crystal	symmetry	system	theory	remark	result
AgIrF5	C2/c	-	r²SCAN	-	EFG asymmetry (Ag) 0.46; electric field gradient Vzz at Ir -20.1 ×10²¹ V/m²; EFG asymmetry (Ir) 0.35; size of the Ir NMR quadrupolar coupling CQ 397 MHz; highest-frequency Ir NQR line 202 MHz
TiMn4Pd15	#123	-	r2SCAN + SOC	-	magnetocrystalline anisotropy constant 0.010 MJ/m³; magnetic anisotropy ΔE 0.0048 meV per magnetic atom
Rh5PtGa4	#123	-	r²SCAN	-	modulus of rigidity 81.5 GPa; tensile modulus 217 GPa; negative ratio of transverse to axial strain 0.33; D_calc 11.9 g/cm^3; bulk modulus under hydrostatic loading 217 GPa; universal anisotropic index 0.24
Ti6Mn5Co	#71	-	r²SCAN	-	mean Co spin moment together with the spin it induces in its surroundings 0.86 Bohr magnetons
La10Ge3Te3	#189	-	r²SCAN	-	Curie temperature TC 80 K; TMF 272 K; ΘCW 272 K; width of the magnon spectrum 348 meV
CuCdGaS3	Cm	N on S's site, site 2a at 0.15 0 0.87	HSE06	further charges may be stable	ε(0/−1) − Ev 0.07 eV; Ec − ε(0/−1) 1.35 eV
KIrTeO6	#74	-	r²SCAN	With all its spins parallel, the crystal lies 54 meV per spin above this order in r2SCAN, which is far more than in the model. So its spins don't follow the model, and none of these values can be relied on	antiferromagnetic-to-paramagnetic transition temperature 41 K; TMF 91 K; ΘCW -77 K; width of the magnon spectrum 45 meV; maximum magnon velocity 26 km/s; min. magnon speed 3.3 km/s
Sr3Ce2PaN6	#12	-	HSE06	-	computed electronic band gap 0.48 eV
Zr3Ni8Pt	#160	-	r²SCAN	-	electric field gradient Vzz at Pt 1.33 ×10²¹ V/m²; EFG asymmetry (Pt) 0.00
Pd2PtAg2Au2	#12	-	r²SCAN	-	electric field gradient Vzz at Au -5.20 ×10²¹ V/m²; EFG asymmetry (Au) 0.17; size of the Au NMR quadrupolar coupling CQ 68.8 MHz; highest-frequency Au NQR line 34.5 MHz
amorphous Bi63Ti24Ge13 oxide	-	-	r²SCAN	a learned potential made the glass	static dielectric constant ε0 27.517
Ag2TiF6	P42/mnm	Nb on Ti's site	r2SCAN with HSE06 band edges	further charges may be stable	ε(+1/0) − Ev 3.01 eV; Ec − ε(+1/0) 1.21 eV